First-principles data

additional C atom in a-Ta2N, ensemble average over cells, no zero-point contribution | RPBE on rescaled r2SCAN geometries (remark: not checked against measurements; a most stable site has a host atom moved to another place, and a lower one may have been missed; an unconverged hop may be higher; for H in metallic glasses such barriers are mostly above the measured ones; a learned potential made the glass) | diffusion activation energy ED 2.51 eV
additional O atom in a-Cu50Zr50, ZPE-uncorrected, 1.98, 2.03 and 2.05 Å from nearby zirconium atoms, at the highest TS of one cell's lowest-barrier percolating path | RPBE on rescaled r2SCAN geometries (remark: not checked against measurements; a site's energy may be too low, if the glass itself settled; a most stable site has a host atom moved to another place, and a lower one may have been missed; for H in metallic glasses such barriers are mostly above the measured ones; a learned potential made the glass) | diffusion activation energy ED 1.66 eV
additional Br atom in a-Ti42Si8N50, ensemble average over cells, no zero-point contribution | RPBE on rescaled r2SCAN geometries (remark: not checked against measurements; the glass itself settled at a site, which makes this unsure; a most stable site has a host atom moved to another place, and a lower one may have been missed; an unconverged hop may be higher; leaves out a cell with no converged saddle; for H in metallic glasses such barriers are mostly above the measured ones; a learned potential made the glass) | diffusion activation energy ED 4.40 eV
additional O atom in a-W4N, single cell, highest saddle along the lowest-barrier percolating path, neighbours W at 1.93, 1.95, 2.16, 2.19 Å, no ZPE | PBEsol on rescaled r2SCAN geometries (remark: not checked against measurements; a site's energy may be too low, if the glass itself settled; a most stable site has a host atom moved to another place, and a lower one may have been missed; for H in metallic glasses such barriers are mostly above the measured ones; a learned potential made the glass) | diffusion activation energy ED 2.03 eV
additional Ar atom in a-Ti37Al27C36, ensemble average over cells, no zero-point contribution | r²SCAN (remark: not checked against measurements; a site's energy may be too low, if the glass itself settled; a saddle's energy may be too low, if the glass itself settled; a most stable site has a host atom moved to another place, and a lower one may have been missed; an unconverged hop may be higher; leaves out a cell with no converged saddle; for H in metallic glasses such barriers are mostly above the measured ones; a learned potential made the glass) | diffusion activation energy ED 3.12 eV
additional Cl atom in a-Ta4N, ensemble average over cells, no zero-point contribution | RPBE on rescaled r2SCAN geometries (remark: not checked against measurements; a most stable site has a host atom moved to another place, and a lower one may have been missed; for H in metallic glasses such barriers are mostly above the measured ones; a learned potential made the glass) | diffusion activation energy ED 2.72 eV
additional O atom in a-Ru46W28N26, ensemble average over cells, no zero-point contribution | RPBE on rescaled r2SCAN geometries (remark: not checked against measurements; the glass itself settled at a site, which makes this unsure; a most stable site has a host atom moved to another place, and a lower one may have been missed; leaves out a cell with no converged saddle; for H in metallic glasses such barriers are mostly above the measured ones; a learned potential made the glass) | diffusion activation energy ED 1.99 eV
additional N atom in a-W2C, single cell, highest saddle along the lowest-barrier percolating path, neighbours W at 1.88, 1.96, 2.15, 2.16 Å, no ZPE | RPBE on rescaled r2SCAN geometries (remark: not checked against measurements; a most stable site has a host atom moved to another place, and a lower one may have been missed; the chain of hops may not join up in DFT; for H in metallic glasses such barriers are mostly above the measured ones; a learned potential made the glass) | diffusion activation energy ED 2.11 eV
additional C atom in a-W64B20N16, in one cell, at the highest saddle of the easiest endless path, with nearby atoms B 1.68, W 2.02, W 2.08, W 2.22, W 2.35 Å away, without zero-point energy | RPBE on rescaled r2SCAN geometries (remark: not checked against measurements; a site's energy may be too low, if the glass itself settled; a most stable site has a host atom moved to another place, and a lower one may have been missed; for H in metallic glasses such barriers are mostly above the measured ones; a learned potential made the glass) | diffusion activation energy ED 2.67 eV
additional O atom in a-VN, begun with parallel moments, in one cell, at the highest saddle of the easiest endless path, with nearby atoms V 1.93, V 1.98, V 2.00 Å away, without zero-point energy | r2SCAN on rescaled PBEsol geometries (remark: not checked against measurements; this functional tends to overestimate metals' moments; the magnetic state may change with the impurity at a site; the glass itself settled at a site, which makes this unsure; a most stable site has a host atom moved to another place, and a lower one may have been missed; for H in metallic glasses such barriers are mostly above the measured ones; a learned potential made the glass) | diffusion activation energy ED 2.48 eV
additional Cl atom in a-Ta50Si20N30, in one cell, at the highest saddle of the easiest endless path, with nearby atoms Si 2.26, Ta 2.39, Ta 2.45, Si 2.46, Ta 2.47, Ta 2.65 Å away, without zero-point energy | r²SCAN (remark: not checked against measurements; a site's energy may be too low, if the glass itself settled; a most stable site has a host atom moved to another place, and a lower one may have been missed; a lower path may have been missed; for H in metallic glasses such barriers are mostly above the measured ones; a learned potential made the glass) | diffusion activation energy ED 4.81 eV
an extra S atom in amorphous Ti35Si22N43, in one cell, at the highest saddle of the easiest endless path, with nearby atoms N 1.95, Ti 2.35, Ti 2.46, Ti 2.48, Ti 2.50, Ti 2.93 Å away, without zero-point energy | r²SCAN (remark: not checked against measurements; the glass itself settled at a site, which makes this unsure; the glass itself settled at a saddle, which makes this unsure; a most stable site has a host atom moved to another place, and a lower one may have been missed; for H in metallic glasses such barriers are mostly above the measured ones; a learned potential made the glass) | diffusion activation energy ED 3.10 eV
an extra Cl atom in amorphous TiSi, in one cell, at the highest saddle of the easiest endless path, with nearby atoms Ti 2.22, Ti 2.43, Si 2.53, Ti 2.75 Å away, without zero-point energy | RPBE on rescaled r2SCAN geometries (remark: not checked against measurements; a saddle's energy may be too low, if the glass itself settled; a most stable site has a host atom moved to another place, and a lower one may have been missed; an unconverged hop may be higher; for H in metallic glasses such barriers are mostly above the measured ones; a learned potential made the glass) | diffusion activation energy ED 2.08 eV
additional F atom in a-Ru70Ta30, one simulation cell, top saddle of the lowest-energy percolating diffusion path, with Ta at 2.04 Å, Ta at 2.06 Å and Ru at 2.24 Å, ZPE neglected | PBEsol on rescaled r2SCAN geometries (remark: not checked against measurements; the glass itself settled at a site, which makes this unsure; a most stable site has a host atom moved to another place, and a lower one may have been missed; for H in metallic glasses such barriers are mostly above the measured ones; a learned potential made the glass) | diffusion activation energy ED 2.01 eV
additional C atom in a-Ta36Si14N50, single configuration, highest saddle point along the easiest infinite (percolating) pathway, Si/Ta/Ta/Ta neighbours at 1.84/2.03/2.11/2.37 Å, no zero-point correction | r²SCAN (remark: not checked against measurements; a most stable site has a host atom moved to another place, and a lower one may have been missed; for H in metallic glasses such barriers are mostly above the measured ones; a learned potential made the glass) | diffusion activation energy ED 3.15 eV
additional O atom in a-W64B20N16, ZPE-uncorrected, 1.97, 2.03 and 2.18 Å from nearby tungsten atoms, at the highest TS of one cell's lowest-barrier percolating path | r²SCAN (remark: not checked against measurements; a most stable site has a host atom moved to another place, and a lower one may have been missed; an unconverged hop may be higher; for H in metallic glasses such barriers are mostly above the measured ones; a learned potential made the glass) | diffusion activation energy ED 2.25 eV